DFT results

Q: What does HSE give for tetragonal ZrTa2Mg (P4mm) (at the lattice parameters of MgHf2Zr)?
A: The theoretical band gap is 0.00 eV.

Task: estimate the BEEF-vdW result for trigonal Bi2In2Se5 (P-3m1) (under biaxial strain of -3% in the (0001) plane).
Answer: theoretical band gap 0.00 eV

Task: estimate the SOGGA11 result for HfMoSi2C4 (P3m1) (-1% biaxial strain in the (0001) plane) (remark: doubtful: the average over energy may be far from the value at the Fermi level itself, and can even change the other way).
Answer: density of states within about 0.2 eV of the Fermi level 0.364 states/eV per atom

Q: What does GGA-PBEsol give for cubic MoCaSrBaO6 (F-43m)?
A: The volume is 14.2 Å³ per atom.

Task: estimate the r²SCAN result for orthorhombic TiAu2Se3 (Imm2) (remark: doubtful).
Answer: electron effective mass 2.69 electron masses

Task: estimate the LDA result for trigonal InSiS3 (P-31m) (under biaxial strain of -0.5% in the (0001) plane).
Answer: energy relative to the unstrained cell 0.520 meV/atom and mean in-plane stress, positive in tension -0.809 GPa

Task: estimate the HSE result for monoclinic HfZn2O4 (C2/m) (under biaxial strain of +1% in the (010) plane).
Answer: theoretical smallest direct gap 4.487 eV, energy relative to the unstrained cell 2.149 meV/atom and mean in-plane stress, positive in tension 2.663 GPa

Task: estimate the r²SCAN result for trigonal AlIn2P2As (P3m1).
Answer: volume 24.7 Å³ per atom

Q: What does DD-RSH-CAM give for monoclinic PS (C2/c) (pressure: 3 GPa)?
A: The theoretical band gap is 2.70 eV.

Task: estimate the HISS result for orthorhombic SnAuNi2 (Cmcm).
Answer: theoretical band gap 0.00 eV

Q: What does HSE give for monoclinic Zn2Cd2Se3Te (Pm) ([001]–[010] shear strain: +4.5%) (remark: without LO-TO splitting)?
A: The highest zone-center phonon is 204 cm⁻¹.

Task: estimate the r²SCAN result for monoclinic Ga2SSe2 (Cc).
Answer: formation energy -0.75 eV per atom